Y2GaGe (space group P21/m) by r2SCAN => intraband plasma frequency 2.50 eV, rms Fermi velocity ⟨v_F²⟩^(1/2) 4.02 ×10⁵ m/s, product of electrical resistivity ρ and carrier mean free path λ 33.8 ×10⁻¹⁶ Ω m², minimum plasma frequency 1.05 eV, largest principal value of ωp 3.96 eV, ρλ product along the best axis 13.8 ×10⁻¹⁶ Ω m²
FeNiPdPt (space group I-4m2) by r2SCAN => electric field gradient Vzz at Pt 3.99 ×10²¹ V/m², platinum electric field gradient (EFG) asymmetry parameter 0.00
Co3NbTi4 (space group Pmmm) by r2SCAN => magnon band width 585 meV, spin-wave exchange stiffness D 1830 meV Å², micromagnetic exchange stiffness 9.7 pJ/m
AgNO3 (space group Pbca), p-type conduction by HSE06 with spin–orbit coupling => Seebeck coefficient (1e+21 cm⁻³ doping, 300 K) 71 μV/K
SrAuBi (space group P63/mmc) by r2SCAN+rVV10 => absolute value of the nuclear quadrupole coupling constant of gold 386 MHz, highest nuclear quadrupole resonance frequency of gold 193 MHz
Ga2Co4Fe2C (space group I4/mmm) by r2SCAN with spin–orbit coupling => Fe orbital magnetic moment (spin quantization axis along c) 0.052 μB, C orbital magnetic moment (spin quantization axis along c) 0.006 μB, orbital moment per Fe atom (M ∥ a) 0.039 μB
Zn4AuCu15 (space group P4/mmm), gold-197 Mössbauer spectra by r2SCAN => Mössbauer quadrupole splitting of gold -0.07 mm/s
GaZnPt (space group P42/mmc) by r2SCAN => electric field gradient Vzz at Pt 6.37 ×10²¹ V/m², platinum electric field gradient (EFG) asymmetry parameter 0.09
Au2Ba3 (space group R-3m) by r2SCAN+rVV10 => electric field gradient Vzz at Au 1.36 ×10²¹ V/m², gold electric field gradient (EFG) asymmetry parameter 0.00, absolute value of the nuclear quadrupole coupling constant of gold 17.9 MHz, highest nuclear quadrupole resonance frequency of gold 8.97 MHz
La2Si2O7 (space group P21/c), conduction-band electrons by r2SCAN with spin–orbit coupling => Seebeck coefficient (1e+21 cm⁻³ doping, 300 K) -33 μV/K
Al14Sr12O33 (space group I-4) by r2SCAN => powder SHG coefficient 0.21 pm/V
tetragonal ZnSnAs2(101) on top of tetragonal AgGaSe2(101) by r2SCAN+rVV10 with dielectric-dependent hybrid r2SCAN band edges (remark: this method missed its lab check) => VBO (film relative to the substrate) 0.59 eV, CBO (film relative to the substrate) -0.39 eV
AuRuLa4 (space group C2/c), ruthenium-99 Mössbauer spectra by r2SCAN => Ru isomer shift relative to Ru metal 0.12 mm/s, electric quadrupole interaction parameter eQV_zz for ruthenium 0.87 mm/s, electric field gradient Vzz at Ru 11.3 ×10²¹ V/m², ruthenium electric field gradient (EFG) asymmetry parameter 0.50
K3Lu(PO4)2 (space group P21/m), at 300 K by r2SCAN => lattice thermal conductivity along the a axis within a single 100 nm grain 0.71 W/m-K, b-axis lattice thermal conductivity of a single 100 nm grain 1.4 W/m-K, κL ∥ c (within one 100 nm grain) 0.98 W/m-K
Au2Cs5HCl (space group Cmcm) by r2SCAN+rVV10 => electric field gradient Vzz at Au 9.90 ×10²¹ V/m², gold electric field gradient (EFG) asymmetry parameter 0.81, absolute value of the nuclear quadrupole coupling constant of gold 131 MHz, highest nuclear quadrupole resonance frequency of gold 72.2 MHz
Pt2Ni5Nb (space group Pbam) by r2SCAN with spin–orbit coupling => MAE/V 0.061 MJ/m³, magnetocrystalline anisotropy energy 0.013 meV per magnetic atom
In2IrBa (space group Cmcm) by r2SCAN => electric field gradient Vzz at Ir 21.0 ×10²¹ V/m², iridium electric field gradient (EFG) asymmetry parameter 0.22
IrLaCa2Ba (space group P4/mmm) by r2SCAN => electric field gradient Vzz at Ir 26.4 ×10²¹ V/m², iridium electric field gradient (EFG) asymmetry parameter 0.00, absolute value of the nuclear quadrupole coupling constant of iridium 522 MHz, highest nuclear quadrupole resonance frequency of iridium 261 MHz
Eu3BiV4O16 (space group C222) by r2SCAN => Bader partial charge averaged over Eu sites 2.21 e, Bader partial charge averaged over Bi sites 2.16 e, Bader partial charge averaged over V sites 2.26 e, Bader partial charge averaged over O sites -1.11 e
TaCaSr2O6 (space group C2/m) by r2SCAN => spin-wave exchange stiffness D 676 meV Å², micromagnetic exchange stiffness 1.9 pJ/m
Au2Co4Si7 (space group C2/m), gold-197 Mössbauer spectra by r2SCAN => Mössbauer quadrupole splitting of gold -3.78 mm/s, electric field gradient Vzz at Au -31.7 ×10²¹ V/m², gold electric field gradient (EFG) asymmetry parameter 0.90
WOF3 (space group P212121) by r2SCAN+U => rms displacement of W along the a axis at 298 K 0.082 angstrom, rms vibrational amplitude of W in the b direction at 298 K 0.074 angstrom, root-mean-square displacement of tungsten along the c axis at 298 K 0.076 angstrom, rms displacement of O along the a axis at 298 K 0.105 angstrom, rms vibrational amplitude of O in the b direction at 298 K 0.090 angstrom, root-mean-square displacement of oxygen along the c axis at 298 K 0.099 angstrom
LiSrHg2F8 (space group P-1) by r2SCAN => electric field gradient Vzz at Hg 14.9 ×10²¹ V/m², mercury electric field gradient (EFG) asymmetry parameter 0.74, absolute value of the nuclear quadrupole coupling constant of mercury 139 MHz, highest nuclear quadrupole resonance frequency of mercury 75.7 MHz
Pt2Ni (space group I4/mmm) by r2SCAN => CIE a* -1
AuPd2Cs2 (space group R-3m) by r2SCAN+rVV10 => electric field gradient Vzz at Au 31.1 ×10²¹ V/m², gold electric field gradient (EFG) asymmetry parameter 0.00, absolute value of the nuclear quadrupole coupling constant of gold 412 MHz, highest nuclear quadrupole resonance frequency of gold 206 MHz
Cu9Fe9S16 (space group P-42m) by r2SCAN with spin–orbit coupling => MAE/V 0.084 MJ/m³, magnetocrystalline anisotropy energy 0.034 meV per magnetic atom
alpha-SnO (space group P4/nmm) by r2SCAN+rVV10 => compliance coefficient S13 (0 K) -2.06 1/TPa
AuMn2Ti3 (space group P4/mmm) by r2SCAN with spin–orbit coupling => Mn orbital magnetic moment (spin quantization axis along c) 0.009 μB, orbital moment per Mn atom (M ∥ a) 0.012 μB
Sc2HfCo (space group Cmcm) by r2SCAN => mean spins by Hirshfeld partitioning (Co) 0.50 μB
alpha-V2Pb3O8 (space group C2) by r2SCAN => rms displacement of O along the a axis at 298 K 0.129 angstrom, rms vibrational amplitude of O in the b direction at 298 K 0.130 angstrom, root-mean-square displacement of oxygen along the c axis at 298 K 0.127 angstrom
IrCo2Hf3 (space group Cmmm) by r2SCAN with spin–orbit coupling => MAE/V 0.23 MJ/m³, magnetocrystalline anisotropy energy 0.071 meV per magnetic atom, anisotropy field 1.8 T, magnetic hardness parameter κ 1.72, theoretical limit of the magnetic energy product (BH)_max 19 kJ/m³
γ-GaSe (space group R3m), Se vacancy, site 3a at 0 0 0.48 by r2SCAN+rVV10 with HSE06 band edges (remark: further charges may be stable) => ZPL energy for hole capture by the -1 charge state 1.06 eV, structural relaxation energy after a defect of charge -1 captures a hole 0.38 eV, mean phonon energy ħω for hole capture at q = -1 18 meV, lower bound to the Huang-Rhys S factor for hole capture at a centre in charge state -1 21.9, classical barrier for nonradiative hole capture in charge state -1 0.30 eV, peak photon energy emitted if hole capture by the -1 charge state is radiative 0.68 eV